Simulation summary

Na2LaBiTe4 (P2/m, #10), neutral antisite La on the Na sublattice (La_Na) (site 2 of 2), 32-site supercell
functional: r2SCAN
computed widest gap near the Fermi level: 1.728 eV
computed gap between filled and empty levels: 0.000 eV

NiCu4 (I4/mmm, #139), (101) facet, film thickness 9.9 Å
functional: HSE06
computed band gap: 0.00 eV
observed: bulk Cu0.8Ni0.2 (alloy): band gap 0 eV (metallic, no gap)

CrSi4P4 (P1, #1)
functional: HSE06
largest spin moment on one atom: 2.371 μB

Ca3Co4Si4 (I-42m)
functional: SCAN+rVV10
density of states within about 0.4 eV of the Fermi level: 0.525 states/eV per atom